Simulation summary

triclinic GePb2Si2C4Sn in P1 / PET-OMAD-S (machine-learned potential) / formation enthalpy 0.70 eV/atom
InGa2AlO6 in R-3 / GGA-PBEsol / θD from the mean sound velocity 595.9 K
monoclinic K2CdBr2Cl2 in C2/m / GGA-PBEsol / static dielectric constant 7.8
monoclinic CaLa2Co2 in P2/m / r2SCAN meta-GGA / atomic volume 27.2 Å³/atom
PdNiP in P-62m / rMS-RPBEl / electronic density of states near the Fermi level (within about 0.4 eV) 0.517 states/eV per atom
LaPtAl3 in I4mm / HSE06 hybrid DFT / single-crystal elastic constant C33 163.7 GPa / single-crystal elastic constant C44 52.24 GPa / ν_VRH 0.282 / longitudinal wave velocity of the polycrystalline aggregate 4.923 km s⁻¹ / transverse acoustic velocity vT in polycrystalline form 2.714 km s⁻¹ / θD from the mean sound velocity 329.7 K
tetragonal PbGeP2 in I-42d / PET-OMAD-S (machine-learned potential) (remark: doubtful: the cell is unstable against strain in DFT) / single-crystal elastic constant C11 104.2 GPa / single-crystal elastic constant C12 63.14 GPa / single-crystal elastic constant C13 37.66 GPa / single-crystal elastic constant C33 31.46 GPa / single-crystal elastic constant C44 12.12 GPa
tetragonal Rb2GaH5 in I4mm / r2SCAN meta-GGA (remark: without LO-TO splitting) / ω_max(Γ) 1749 cm^-1
tau-manganese aluminum, (110)-plane biaxial strain: -0.8% / HSE03 (remark: doubtful) / strain-induced change in total energy 1.274 meV atom⁻¹ / half-trace of the in-plane stress tensor (compression negative) -1.612 GPa
B20 nickel monosilicide in P213, (001)-plane biaxial strain: -1% / HSE06 hybrid DFT / electronic density of states near the Fermi level (within about 0.2 eV) 0.220 states/eV per atom / strain-induced change in total energy 0.156 meV atom⁻¹ / half-trace of the in-plane stress tensor (compression negative) -0.405 GPa
monoclinic Sr2CN2BrI in Cm / GGA-PBEsol / formation enthalpy -1.42 eV/atom
Ge3Si11 in R3m, +0.8% uniaxial strain along [1-100] / Tersoff (force field) / lowest Γ-point phonon frequency excluding acoustic modes (imaginary reported as negative) 54.85 cm^-1
tetragonal Ti4RhCu3 in P4mm / r2SCAN meta-GGA / cell length a 4.373 Å / c lattice constant 6.006 Å / theoretical density 7.012 g/cm³ / ⟨dNN⟩ 2.573 Å
orthorhombic CsMgAgS2 in Cmme, (010)-plane biaxial strain: -3% / PET-OMAD-S+D3(BJ) (machine-learned potential) / atomic volume 23.6 Å³/atom
tetragonal CdHgSe2 in P-4m2, at 8 GPa / HSE06 hybrid DFT (remark: without LO-TO splitting) / ω_max(Γ) 221 cm^-1
YRuIr in Imma, +3% biaxial strain in the (001) plane / PET-OMAD-S (machine-learned potential) (remark: without LO-TO splitting) / ω_max(Γ) 230 cm^-1
monoclinic Na2MoO2S2 in C2/c / GGA-PBEsol / cell length a 11.24 Å / cell length b 6.660 Å / c lattice constant 9.100 Å / theoretical density 2.846 g/cm³ / ⟨dNN⟩ 2.062 Å / cell angle beta (conventional cell) 125.4 °
tetragonal MgPt6Ga in P4/mmm / DFT-LDA / atomic volume 14.6 Å³/atom
Hf4NbMoC6 in C2/m / r2SCAN meta-GGA / theoretical density 11.38 g/cm³ / ⟨dNN⟩ 2.268 Å / cell length a 16.76 Å / cell length b 3.221 Å / c lattice constant 5.586 Å / cell angle beta (conventional cell) 109.4 °
Cu2NiSiO4 in P2/m, +1.6% uniaxial strain along [001] / PBE0 / theoretical VBM–CBM gap 3.61 eV
orthorhombic BiN2F5 in Immm / rVV10 (remark: doubtful) / hole effective mass (harmonic mean over directions) 6.815 m_e
cubic WMnNiAl in F-43m, shear strain of +3% between the [001] and [110] directions / HSE06 hybrid DFT / electronic density of states near the Fermi level (within about 0.2 eV) 0.629 states/eV per atom / average electron speed at the Fermi level 4.170 10⁵ m/s / strain-induced change in total energy 5.062 meV atom⁻¹ / shear stress 4.262 GPa
orthorhombic lithium stannate (Li2SnO3) in Cmmm, +1.2% uniaxial deformation along [100] / rigid-ion Morse (force field) (remark: without LO-TO splitting) / ω_max(Γ) 749 cm^-1
tetragonal Cu3In3SiSe8 in P-4 / evGW@r2SCAN / theoretical VBM–CBM gap 1.05 eV